{"compound": "NaYVO4F", "space_group": "C2/m", "method": "r2SCAN meta-GGA", "theoretical band gap E_g [eV]": 4.0}
{"compound": "Rh6PtCu", "space_group": "C2/m", "method": "r2SCAN meta-GGA", "plasma energy [eV]": 4.12, "rms band velocity at the Fermi level [×10⁵ m/s]": 2.75, "figure of merit ρ_0λ [×10⁻¹⁶ Ω m²]": 8.95, "smallest principal plasma frequency [eV]": 3.74, "maximum plasma frequency [eV]": 4.34, "ρλ along the most favorable axis [×10⁻¹⁶ Ω m²]": 8.29}
{"compound": "CaPtInGa", "space_group": "Cmc21", "method": "r2SCAN meta-GGA", "reflectivity for light of wavelength 450 nm [%]": 51, "reflectivity for light of wavelength 550 nm [%]": 50, "reflectivity for light of wavelength 633 nm [%]": 56, "reflectivity for light of wavelength 650 nm [%]": 56}
{"compound": "Ag2HgGeSe3S", "space_group": "Cm", "method": "HSE06 hybrid DFT", "theoretical E_g^dir [eV]": 0.83, "theoretical band-gap energy (incl. SOC) [eV]": 0.80, "theoretical minimum vertical band gap in the presence of SOC [eV]": 0.80}
{"compound": "YZr2", "space_group": "Cmcm", "method": "r2SCAN meta-GGA", "Y 4d projected DOS at the Fermi level (states/eV per Y atom)": 1.02, "Zr 4d projected DOS at the Fermi level (states/eV per Zr atom)": 0.94}
{"compound": "Rh2UO6", "space_group": "P42/mnm", "method": "r2SCAN meta-GGA", "V_zz(Rh) [×10²¹ V/m²]": 5.11, "EFG asymmetry parameter η at the Rh site": 0.45}
{"compound": "Cd2ZnTeO6", "space_group": "R3", "method": "r2SCAN shifted to the HSE06 gap", "theoretical absorption threshold measured from the band-gap energy [eV]": 0.83, "direct absorption edge (α = 10 μm⁻¹) [eV]": 4.18, "optical absorption coefficient for vertical transitions at a wavelength of 589 nm [per μm]": 0.00, "maximum theoretical PV efficiency for a 0.5-micrometer-thick absorber (direct absorption only) [%]": 2.1}
{"compound": "Cu2ZnGa", "space_group": "Fm-3m", "method": "r2SCAN meta-GGA", "DOS at E_F [per eV per atom]": 0.18}
{"compound": "beta-MgMoO4", "method": "r2SCAN meta-GGA", "electron effective mass along the b axis [m_0]": 3.8, "m_e* (35° from [001]) [m_0]": 3.8, "CB effective mass m_e* at 35° from the a* direction [m_0]": 9.3}
{"compound": "NH4BeCl3", "space_group": "P1", "method": "r2SCAN+rVV10", "ΔE_hull [meV/atom]": 13, "cohesive energy per atom [eV atom⁻¹]": 3.48, "density ρ [g/cc]": 1.81}
{"compound": "Hf3Zn2Ga2", "space_group": "Immm", "method": "r2SCAN meta-GGA", "mean Bader charge on hafnium atoms [e]": 1.16, "mean Bader charge on zinc atoms [e]": -0.66, "mean Bader charge on gallium atoms [e]": -1.07}
{"compound": "Tl2Ti2O5", "space_group": "C2/m", "method": "r2SCAN meta-GGA", "cell volume per atom [Å^3/atom]": 16}